Computed values

the reaction TiCl* + H* → Ti* + HCl* on Si/Ti-terminated Ti5Si3(0001) was studied in rev-vdW-DF2 (remark: this method missed its lab check; the program warned about an electronic state; the path's real top is probably higher; probably too high; only an estimate, as no saddle converged), where its activation energy E<sub>a</sub> (reference: reactants adsorbed separately) equals 3.45 eV. Within DFT-PBEsol, anatase TiO<sub>2</sub> co-doped with 1 Nd substituting for Ti and 1 interstitial H per 16 formula units (zero-stress geometry in Pm, lowest-energy atomic arrangement found, directions of the perfect anatase cell, taking a ≤ b) (remark: not checked against measurements; includes local shifts around the defects) is found to have an average Ti polar off-centering along a of 0.000 Å, an average polar shift of Ti in the b direction of 0.000 Å, a mean polar off-centring of titanium along the c axis of 0.014 Å and a point-charge polarization with formal ionic charges of 3.6 μC cm⁻². C on O's site next to a vacancy of O in monoclinic HfO2 in P21/c (on the O site with 4 Hf neighbours at a mean 2.20 Å and the O site with 3 Hf neighbours at a mean 2.08 Å, net spin 0 μB at charge 0 and 1 μB at charge -1) was studied in DD-r2SCAN + one-dimensional multiphonon theory with HSE06 coupling (remark: other routes probably dominate; such values missed their lab check badly, and real capture can be far faster), where its direct multiphonon electron capture cross-section at 300 K, charge state 0 equals 5.5e-17 cm². An In atom (bonded to 7 O at 2.09 to 2.35 Å) in amorphous In-Ga-O with In:Ga = 3:1 (quenched structure 6, no defects) was studied in LAK on r2SCAN geometries (remark: such values missed their lab check, which had only other elements; a learned potential made the glass), where its ¹¹⁵In quadrupolar coupling constant C_Q equals -184 MHz. gaseous Ge(OAc)2 (name: bis(acetato)germanium) was studied in binary-encounter-Bethe (BEB) theory on Hartree-Fock orbitals with an ωB97M-V threshold (remark: this method missed its lab check), where its peak electron-impact total ionization cross section (TICS) equals 16.2 Å². InGaZnO4 (R3m) with Ta on 6.25% of the Zn sites (7.7×10²⁰ cm⁻³) (crystal with Ga and Zn in separate layers, periodic array of neutral dopants, at the undoped r2SCAN lattice, site symmetry m, no spin-orbit coupling) was studied in DFT-r2SCAN (remark: not checked against measurements), where its calculated host bandgap before doping equals 1.746 eV. A surface Si atom (bonded to 3 Si, and to O of the adsorbate; level with the adsorbate-free surface's top heavy atom) beside reacted HCOOH (turned into CH3O2 (with H from the slab, on Si)) on fully H-covered Si(110) (one terminal H per top Si) (0.80 nm⁻² coverage) was studied in r2SCAN+rVV10 (remark: other products may be lower), where its d<sub>min</sub>(Si–Si) equals 2.34 Å, its upper end of the Si–Si bond-length range equals 2.35 Å and its Si–O(ads) bond length equals 1.67 Å. Within RPBE on rescaled r2SCAN geometries, an additional B atom in a-Ti<sub>35</sub>Si<sub>22</sub>N<sub>43</sub> (one amorphous cell, bottleneck saddle of the minimum-barrier percolation path, N 1.44 Å, Ti 2.14 Å, Ti 2.23 Å, Ti 2.30 Å nearby, zero-point energy excluded) (remark: not checked against measurements; an unconverged hop may be higher; for H in metallic glasses such barriers are mostly above the measured ones; a learned potential made the glass) is found to have an activation energy for B permeation per atom, with respect to α-rhombohedral B of 1.42 eV and an energy barrier to diffusion E<sub>diff</sub> of 1.81 eV.